bare a-InGaZnO4 surface, surface Zn atom (bonded to 3 O, and to Cl of the adsorbate; 1.5 Å below the adsorbate-free surface's top heavy atom) beside intact adsorbed Cl2, coverage 0.86 per nm²; r2SCAN ΔSCF on r2SCAN+rVV10 geometries (remark: its lab check passed, but had no case like this; one small patch, and a learned potential made the glass; partly dissociated, with a bond stretched by over 18%; its calibration, in a metal, may not carry over; at best metastable, as a reacted form is lower); binding energy E_b of the zinc 2p3/2 level with respect to the vacuum level of the surface without adsorbates (calibrated to one measured line): 1027.51 eV
clean wurtzite ZnO(10-10), surface Zn atom (bonded to 2 O, and to N of the adsorbate; 0.2 Å above the adsorbate-free surface's top heavy atom) beside the adsorbed product of the step Hf(NMe2)4 → Hf(NMe2)3* + NMe2*, coverage 0.75 per nm²; r2SCAN ΔSCF on r2SCAN+rVV10 geometries (remark: its lab check passed, but had no case like this; its calibration, in a metal, may not carry over; the product may have lower forms); binding energy E_b of the zinc 2p3/2 level with respect to the vacuum level of the surface without adsorbates (calibrated to one measured line): 1026.45 eV